Pb2MgSe3 in P-3m1 was studied in PET-MAD-S 1.6 (machine-learned potential), where its Voigt–Reuss–Hill shear modulus equals 26.28 GPa, its Hill-averaged Young's modulus equals 67.65 GPa, its single-crystal elastic constant C11 equals 80.93 GPa, its single-crystal elastic constant C12 equals 34.84 GPa, its single-crystal elastic constant C13 equals 39.95 GPa and its single-crystal elastic constant C33 equals 86.62 GPa. Within GW (G0W0@PBEsol), YAgSTe in Pmm2 (+2% biaxial strain in the (001) plane) is found to have a computed smallest direct gap of 1.365 eV. Within MACE-MPA-0 (machine-learned potential), ordered Mg0.5Cd0.25Zn0.25O in P4/mmm (P4mm order with 57% unlike pairs) is found to have an energy per atom referenced to the P4mm-ordered phase with 29% unlike pairs of 3.320 meV per atom. ordered Mg0.25Hg0.5Zn0.25O in Pmmm was studied in DFT-PBE, where its D(E) averaged from about 0.2 eV below to about 0.2 eV above E_F equals 0.153 states/eV per atom. ordered W0.5Mo0.5S1.75Se0.25 in P3m1 was studied in PBE+D3(BJ), where its unit-cell edge length a equals 3.166 Å, its cell length c equals 24.38 Å, its density equals 6.773 g cm⁻³, its mean NN distance equals 2.414 Å, its minimum first-shell distance around S equals 2.394 Å and its maximum first-shell bond length around sulfur equals 2.410 Å. Within DFT-PBE, 1T-TiTe2 is found to have a ρλ figure of merit for c-axis transport of 66.60 10⁻¹⁶ Ω m². Sr2ZrPbO6 in P4/mmm was studied in SevenNet-l3i5 (machine-learned potential), where its incompressibility equals 132 GPa. wurtzite ZnO was studied in DFT-PBEsol, where its electron effective mass equals 0.13 mₑ. Measurements on it find an electron mass of 0.24 m_e (wurtzite). Sr2CaTi2O7 in I4mm was studied in rigid-ion Morse (force field), where its single-crystal elastic constant C44 equals 65.20 GPa, its Poisson's ratio (Voigt–Reuss–Hill average) equals 0.288, its polycrystalline longitudinal sound velocity equals 7.157 km s⁻¹, its polycrystalline shear wave velocity equals 3.903 km s⁻¹ and its Debye temperature from elastic constants equals 555.0 K. YAlO3 in R-3c (started as R3c) was studied in optB88-vdW, where its relative energy vs. the R-3c polymorph equals 0.00 meV per atom. ordered SnS1.75Se0.25 in Pm was studied in SCAN (remark: doubtful: it includes the strain energy of another functional's geometry), where its formation energy equals -0.5 eV atom⁻¹. RbV4O10 in C2/m was studied in PBE+U, where its highest spin magnetic moment among all atomic sites equals 0.510 μB. HfWCN in R3m was studied in rev-vdW-DF2 (remark: doubtful: it includes the strain energy of another functional's geometry), where its formation energy equals -0.8 eV atom⁻¹. PdNiGe2 in P2_1/m was studied in DFT-PBEsol, where its minimum first-shell distance around Ge equals 2.324 Å and its maximum first-shell bond length around germanium equals 2.779 Å. Within DFT-PBE, ordered ScIn0.5Ga0.5O3 in P-6m2 is found to have an electron effective mass of 0.41 mₑ. MgSnGe2N4 in Cm was studied in DFT-r2SCAN, where its electron effective mass equals 0.61 mₑ. Within DFT-PBEsol, MgLiSn in F-43m is found to have an incompressibility of 37 GPa. Within DFT-r2SCAN, Y3Sc4N7 in R3m is found to have an atomic volume of 13 Å^3/atom. Within PET-OMat-S (machine-learned potential), MnCo4Ni3 in P-4m2 is found to have an incompressibility of 164 GPa. NaMnF4 in P2_1/c (+1% biaxial strain in the (001) plane) was studied in DFT-PBE, where its magnetization M equals 0.7 μ_B/atom. Al3As2Sb in P3m1 (+1.5% biaxial strain in the (10-10) plane) was studied in DFT (LDA) (remark: without LO-TO splitting), where its highest phonon wavenumber at q = 0 (without LO–TO splitting) equals 365 cm-1. Rb2PtC2 in P-3m1 was studied in DFT-PBEsol (remark: doubtful), where its direction-averaged optical dielectric constant equals 8.498 and its n_avg (long-wavelength limit, mean over directions) equals 2.915. Within optB88-vdW, TaReSe4 in P-6m2 (at 0.5 GPa) is found to have a computed bandgap of 0.0 eV. Within MACE-MPA-0 (machine-learned potential), MnPtBi in P42/mmc is found to have a Voigt–Reuss–Hill shear modulus of 24.73 GPa, a Hill-averaged Young's modulus of 67.71 GPa, a single-crystal elastic constant C11 of 120.1 GPa, a single-crystal elastic constant C12 of 61.81 GPa, a single-crystal elastic constant C13 of 65.42 GPa and a single-crystal elastic constant C33 of 155.2 GPa.